DFT results

| crystal | case | theory | remark | result |
|---|---|---|---|---|
| amorphous Ga-Zn-O with Ga:Zn = 1:2 | Zn atom (bonded to 3 O; to 4 O without the defect; 1.74 Å from the defect) at an O vacancy (charge 0; the missing O was bonded to 1 Ga and 2 Zn; nearest metals Zn at 1.3 Å, Ga at 1.6 Å, Zn at 1.7 Å, Zn at 3.4 Å and Ga at 3.5 Å) | LAK on r2SCAN geometries | such values missed their lab check; a learned potential made the glass | ⁶⁷Zn NQCC (C_Q) -9.4 MHz |
| amorphous Ga-Zn-O with Ga:Zn = 1:1 | Zn atom (bonded to 4 O; 3.24 Å from the defect) at an O vacancy with one H 2.2 Å away (charge -1; as H on metal; the missing O was bonded to 1 Ga and 3 Zn; the metals nearest to the vacant site are Ga at 1.5 Å, Zn at 1.7 Å, Zn at 1.8 Å, Zn at 2.0 Å and Ga at 3.3 Å) | r²SCAN | such values missed their lab check; a learned potential made the glass; metals trap two of the electrons | ⁶⁷Zn NQCC (C_Q) -31.3 MHz; asymmetry parameter η of the electric field gradient tensor 0.79 |
| amorphous In-Zn oxide (In:Zn = 1:2) | Zn atom (bonded to 4 O; 2.38 Å from the defect) at an O vacancy (charge 0; the missing O was bonded to 4 Zn; nearest metals Zn at 1.6 Å, Zn at 1.7 Å, Zn at 1.8 Å, Zn at 2.4 Å and Zn at 3.4 Å) | LAK on r2SCAN geometries | such values missed their lab check; a learned potential made the glass | ⁶⁷Zn NQCC (C_Q) -19.2 MHz |
| amorphous In-Ga-Zn-O (In:Ga:Zn = 2:1:3) | Zn atom (bonded to 5 O at 2.00 to 2.37 Å), sample 7, generated by quenching, no defect introduced | LAK on r2SCAN geometries | such values missed their lab check; a learned potential made the glass | ⁶⁷Zn NQCC (C_Q) -16.4 MHz |